First-principles data

We ran hybrid DFT (HSE06) on an interstitial argon atom (Arᵢ) in tetragonal perovskite BaTiO₃ (remark: the perfect host is probably unstable at 0 K; the guest may have taken a host atom's site; this charge state isn't settled) and found that its nearest-neighbor Ar-O distance (charge state +3) is 2.37 Å.
We ran hybrid DFT (HSE06) on an interstitial argon atom (Arᵢ) in α-TeO₂ (remark: the guest may have taken a host atom's site; this charge state isn't settled) and found that its nearest-neighbor Ar-O distance (charge state +2) is 2.63 Å.